First-principles data

We ran PET-OMat-S+D3(BJ) (machine-learned potential) on B2 KH (-2.4% biaxial strain in the (001) plane) and found that its lowest optical phonon at the zone centre (negative if imaginary) is 496.4 cm⁻¹.
When rhombohedral MoS2 (+1% uniaxial strain along [1-100]) is calculated with LDA (VWN), the calculated band gap is 0.89 eV.
We ran r²SCAN on Sc2O in P63mc and found that its density of states within about 0.2 eV of the Fermi level is 0.877 states/eV per atom, its Drude plasma energy (mean over directions) is 2.855 eV, its Drude plasma energy (in the basal plane) is 2.990 eV, its Drude plasma energy (along c) is 2.565 eV, its resistivity times mean free path, ρλ (mean over directions) is 13.96 10⁻¹⁶ Ω m² and its resistivity times mean free path, ρλ (in the basal plane) is 13.38 10⁻¹⁶ Ω m².
When ordered Hf0.5Zr1.5CAs in P3m1 is calculated with MACE-MPA-0 (machine-learned potential), the shear modulus (Hill average) is 80.58 GPa, the Young's modulus (Hill average) is 202.9 GPa, the elastic constant C11 is 220.6 GPa, the elastic constant C12 is 70.76 GPa, the elastic constant C13 is 110.8 GPa and the elastic constant C33 is 250.8 GPa.
We ran PET-OMat-S (machine-learned potential) on filled beta-cristobalite-type CsTaN2 and found that its longitudinal speed of sound in a polycrystal is 4.743 km/s, its transverse speed of sound in a polycrystal is 2.177 km/s and its elastic Debye temperature is 258.8 K.
When ordered Sr0.5Ca0.5C2N2S2 in C2 is calculated with GGA-PBEsol (remark: doubtful), the mean electron mass is 1.47 electron masses.
When In3Al4Sb7 in R3m is calculated with PET-OMAD-S (machine-learned potential), the lowest optical phonon at the zone centre (negative if imaginary) is 23.73 cm⁻¹, the mean lattice thermal conductivity at 300 K is 10.44 W/(m K), the lattice thermal conductivity across the c axis at 300 K is 11.69 W/(m K), the lattice thermal conductivity along the c axis at 300 K is 7.933 W/(m K) and the mean lattice thermal conductivity at 300 K with a single isotope of each element is 10.53 W/(m K).
We ran r²SCAN on MgNbRh2 in P4/mmm and found that its elastic Debye temperature is 297.3 K.
We ran BEEF-vdW on Na2Cu2HfTe4 in C2/m and found that its energy of formation is -0.60 eV per atom.
When ordered Cs0.5Na0.5MgSb0.25As0.75 in I4mm (-3.6% biaxial strain in the (001) plane, other dimensions held) is calculated with B1WC, the calculated band gap is 1.62 eV.
We ran r²SCAN on YZnNiGe2 in I-4m2 and found that its volume is 16.8 Å³ per atom.
When LaCo4Ga in Cmmm is calculated with HSE, the calculated band gap is 0.00 eV.
We ran HSE on Hg2SiS4 in I-42m and found that its calculated band gap is 2.07 eV.
We ran HSE on CaAg2Ge2 in Fmmm and found that its density of states within about 0.4 eV of the Fermi level is 0.264 states/eV per atom.
We ran PET-OMat-S (machine-learned potential) on RbCdCl3 in P6_3/mmc (-0.75% biaxial strain in the (10-10) plane) and found that its energy relative to the unstrained cell is 0.312 meV/atom and its mean in-plane stress, positive in tension is -0.221 GPa.
We ran GGA-PBEsol on MoWAl in Fmm2 (on the lattice of TiWAl) and found that its resistivity at 300 K is 48.2 μΩ cm.
We ran GGA-PBEsol on Hf3Sn in Pm-3m (on the lattice of Ti3Sn) and found that its lowest optical phonon at the zone centre (negative if imaginary) is 156.5 cm⁻¹.
When Ca3Ga3Ge2SbO14 in P321 is calculated with MACE-MPA-0 (machine-learned potential), the energy of formation is -2.31 eV per atom.
We ran r²SCAN on TaGeSi in Cmmm and found that its density is 10.19 g/cm³, its mean distance to the nearest neighbour is 2.711 Å, its lattice constant a is 4.706 Å, its lattice constant b is 8.294 Å, its lattice constant c is 4.704 Å and its mean distance from the Ta site to its 10 nearest neighbours is 2.734 Å.
When B4AlSb3As2 in Imm2 (+0.75% uniaxial strain along [001]) is calculated with r²SCAN, the longest distance from As to its first shell of neighbours is 2.198 Å and the mean transverse strain is -0.167 %.
When HfGeO4 in I41/amd is calculated with r²SCAN, the density is 7.515 g/cm³, the mean distance to the nearest neighbour is 1.804 Å, the lattice constant a is 6.671 Å, the lattice constant c is 6.258 Å and the mean distance from Hf to its 8 nearest neighbours is 2.202 Å.
We ran HISS on PtAu5 in Cmmm and found that its lowest optical phonon at the zone centre (negative if imaginary) is 70.08 cm⁻¹.
When LaSeO in I4/mmm is calculated with PBEsol0, the calculated smallest direct gap is 2.802 eV.
We ran r²SCAN on YZr4O9 in P1 (remark: without LO-TO splitting) and found that its top optical phonon is 647 cm⁻¹.